Calculated properties

Al$_{3}$As$_{2}$Ga$_{2}$N$_{3}$ (Cm, No. 8); DFT-LDA; average DOS within approximately ±0.2 eV of the Fermi level 0.173 states/eV per atom
BiSb (bismuth antimonide) (P4/mmm, No. 123), started as Pm; r2SCAN+SOC; average DOS within approximately ±0.2 eV of the Fermi level 0.537 states/eV per atom; energy per atom referenced to the P4/mmm structure 0.00 meV/atom